First-principles data

r2SCAN+rVV10 predicts that La2GaO2Cl (space group Cmcm) has a density of 5.66 g/cm³, an energy above competing phases of 53 meV/atom, a cohesive energy of 6.02 eV/atom and a states at Fermi level of 0.11 per eV per atom.

the study of doping limits (r2SCAN, against HSE06's band edges) predicts that GaCuGe2P4 (space group I-42m) has a p-type doping limit above the valence-band top of 0.18 eV and a n-type doping limit below the conduction-band bottom of -0.12 eV.

DFT (r2SCAN) gives CuGe2N3 (space group Cmc21) a bulk modulus of 172 GPa.

RPBE predicts that BiRh2Sb (101) (space group Pmn21) has an adsorption energy of H by RPBE of -0.09 eV.

DFT (r2SCAN) gives Nb2RuMo2Te4 (space group P4/m) a volume of 30.9 Å³/atom.

r2SCAN+rVV10 predicts that BaHfN2 (space group P63/mmc) has a density of 9.34 g/cm³, an energy above competing phases of 130 meV/atom and a cohesive energy of 6.14 eV/atom.

r2SCAN+rVV10 gives BeCd2Te3 (space group P21/c) a bulk modulus of 41 GPa.

r2SCAN+rVV10 gives MnSn3O8 (space group Pmmm) a formation energy of -1.93 eV/atom.

DFT (r2SCAN) gives the point defect He(i) in AuPt3Ti3ScGe4 (space group Pmm2) a binding energy of one added He atom of -1.03 eV, a volume that one added He atom takes up of 2.9 Å³ and a change of the cell's net moment with one He atom added of 0.00 μB.

DFT (r2SCAN) gives GeB3O6 (space group Pa-3) a calculated band gap of 5.37 eV.

DFT (r2SCAN) predicts that TlGaO2 (space group R32) has a density of 8.13 g/cm³, an energy above competing phases of -17 meV/atom and a cohesive energy of 4.22 eV/atom.

r2SCAN+rVV10 gives CuAu-ordered Ga2SbAs (space group P-4m2) a formation energy of -0.29 eV/atom.

r2SCAN+rVV10 gives ZnMg3Te4 (space group P-43m) a volume of 32.1 Å³/atom.

DFT (r2SCAN) gives Ti8Na3N12 (01-12) (space group P-3m1) a surface energy of 1.14 J/m2.

r2SCAN, with HSE06's ε∞ gives GaCrSiO5 (space group Pnma) a highest vibration at Γ, with the longitudinal shift of 1178 cm⁻¹.

DFT (r2SCAN) gives lithium niobate-type MgGeO3 a formation energy of -2.28 eV/atom. Experimentally, MgGeO3 (phase not stated) has a formation enthalpy of -1208.3 kJ/mol, or -2.5046 eV/atom (298 K).

DFT (PBEsol) predicts that a neutral Ir vacancy in Ir13Al12Si16 (space group Pm-3m) (Ir-rich) has a formation energy of 0.48 eV.

DFT (r2SCAN) gives Re2WN (space group P3m1) a volume of 12.5 Å³/atom.

r2SCAN+rVV10 gives TaGdCe2Rb8S12 (space group C2) (remark: the magnetic order is undecided) a largest atomic moment of 6.98 μB, a magnetisation of 0.12 T and a lead of parallel spins over the best other order of 0.0 meV per magnetic atom.

r2SCAN+rVV10 gives Bi19RhMg20Ca2Na18 (space group P4) (remark: the magnetic order is undecided) a magnetic moment of 0.03 μB/atom.

DFT (r2SCAN) gives the (310) surface of Sc2InGe2 (space group P4/mbm) a work function of 3.84 eV.

r2SCAN+D4 gives ScGeSe3 (space group Cmc21) an exfoliation energy of 15.2 meV/Å² and an exfoliation energy without the dispersion term of 3.7 meV/Å².

DFT (r2SCAN) gives Ti15Zn17N32 (space group P1) a calculated band gap of 0.00 eV.

G0W0 from r2SCAN (with r2SCAN's spin-orbit coupling added) gives Ti11Zr2Hf2Cs8GeO35Te (space group P1) a calculated least direct gap by G0W0 with spin-orbit coupling of 5.07 eV and a calculated excess of the least direct gap over the band gap by G0W0 with spin-orbit coupling of 0.01 eV.